Simulation summary

Ge on Al's site next to interstitial N in wurtzite AlN (P63mc) (charge -1, spin 1/2, about Cs symmetry, nucleus: Al with 4 N at 1.87 to 1.89 Å, 4.94 Å from the atom with the most spin, mean of 2 alike) was studied in r2SCAN on HSE06 geometries (remark: this charge is never the stable one; the isotropic part lacks core polarization), where its isotropic component of the aluminum-27 hyperfine interaction equals 15.9 MHz and its ²⁷Al anisotropic hyperfine constant b (A∥ = a + 2b) equals 0.82 MHz.